rev-vdW-DF2 gives the band of the O-H stretch of OH bonded to Hf and Zr (one mode per cell) at the reacting site after the step Zr-O-H* + Hf(NMe2)4 → Zr-O-Hf(NMe2)3* + HNMe2 (earlier: ZrCl4 binds at O-H and loses Cl as HCl, then H2O replaces the grafted group's Cl with OH, releasing HCl (three times)) on (101)-oriented alpha-cristobalite SiO2 with 4.9 Q3 Si-OH surface sites per nm² (simulation cell of 1.6 nm²) (remark: the product may have lower forms) a d_avg of the bonds involved in the stretching mode of 0.971 Å.